First-principles data

| crystal | symmetry | system | method | remark | result |
|---|---|---|---|---|---|
| H-covered InN(0001)-(2×2) surface with N adatoms | - | reaction CH3(g) + H* → CH4(g) (abstraction by a radical) at a surface N adatom, 1.30 nm² cell | r2SCAN+rVV10 | - | transition-state interatomic distance of the C–H bond made in the reaction 1.30 Å; d(N–H) at the TS (bond cleaved) 1.27 Å; lower bound on the imaginary frequency of the transition state 1373 cm^-1 |
| Al2SiO5 (amorphous) | - | reaction Al-O + H2 → Al-H + H-O of one molecule with one Al-O bond, at one 1.76 Å bond picked as typical, with the attacked Al bonded to 4 O, and the leaving O to 3 Al at angles of 114° and 128° to the bond | transition-state theory on r2SCAN+rVV10 | not checked against measurements; a learned potential made the glass; rough, as the saddle's unstable mode wasn't resolved; the attacked bond doesn't fully break; a higher saddle may lie on the way; no tunnelling or back reaction | common logarithm of the preexponential factor A in s⁻¹ (T = 25 °C, zero-point contribution included) 11.3; common logarithm of the preexponential factor A in s⁻¹ (T = 400 °C, zero-point contribution included) 11.5; common logarithm of the preexponential factor A in s⁻¹ (T = 900 °C, zero-point contribution included) 11.5 |
| clean Si0.5Ge0.5(100)-p(2×2) with buckled dimers | - | F atom (in F5W; bonded to W; F-W 1.85 Å; one of 3 alike) of reacted WF6 (split into F5W (on Ge and Si) and F (on Si)), coverage 0.82 per nm² | HSE06 ΔSCF on r2SCAN+rVV10 geometries | not checked against measurements; one random arrangement of the alloy; other products may be lower; less sure, as electrons probably drifted into a level that the hole pulls down | F 1s core-electron binding energy shift (ΔCEBE) relative to F bound to W in an isolated WF6 molecule -3.43 eV |
| Cu-Al compound CuAl2 | I4/mcm, no. 140 | In randomly substituted for Al, 24.8 per 100 lattice sites, or 37% of the Al sites | PBEsol | - | calculated density 6.18 g/cm3; volume dilatation referred to a perfect lattice of as many sites (uncertain by no less than 0.5 percentage points) 13.0 % |
| H-covered Ge(001)-2×1 | - | reaction Cl(g) + H* → HCl(g) (abstraction by a radical) at a surface Sn atom next to Ge, 2.56 nm² cell | RPBE//r2SCAN+rVV10 | not checked against measurements | net reaction energy including product desorption, from separated reactants to separated products -1.87 eV; product-complex energy relative to the separated reactants (products adsorbed, not yet desorbed) -1.74 eV; E_des of the gaseous product -0.13 eV |
| α-cristobalite SiO2(101) with 4.9 single silanols per nm² | - | reaction O-Pd(acac)* + N2H4 → O-Pd(NHNH2)* + Hacac (co-reactant's ligand exchange; following O-H* + Pd(acac)2 → O-Pd(acac)* + Hacac; the grafted Pd is bonded to one O and one OH of the surface), 1.63 nm² cell | r2SCAN+rVV10 | - | energy of the slab's highest occupied state with respect to vacuum prior to reaction -5.85 eV; position of the initial slab's lowest empty electronic state relative to E_vac -3.20 eV; change in the slab's outward dipole per supercell on going from the initial surface to the saddle point 0.05 e Å; Hirshfeld net atomic charge of the reacting palladium in the activated complex 0.45 e |
| a-In–Ga–Zn–O with cation ratio In:Ga:Zn = 3:1:1 | - | In atom (bonded to 6 O at 2.10 to 2.35 Å), defect-free, quenched sample 8 | HSE06 on r2SCAN geometries | such values missed their lab check, which had only other elements; a learned potential made the glass | quadrupole coupling constant C_Q of ¹¹⁵In -208 MHz |
| polar orthorhombic (Pca21) ZrO2 with La on 3.12% of the cation sites and H on 1.56% of the anion sites | - | stress-free, one quasi-random Zr31LaO63H cell | r2SCAN+rVV10 | not checked against measurements | a lattice parameter 5.282 Å; lattice parameter b 5.078 Å; cell parameter c 5.101 Å |